crystal, symmetry, functional, field gradient Vzz (Cu) [×10²¹ V/m²], field gradient's asymmetry (Cu), quadrupole coupling size (Cu) [MHz], highest NQR line (Cu) [MHz], field gradient Vzz (O) [×10²¹ V/m²], field gradient's asymmetry (O)
triclinic C26H26Br2CuN6O2S2, P-1, r2SCAN+rVV10, -12.9, 0.24, 68.6, 34.6, 11.3, 0.83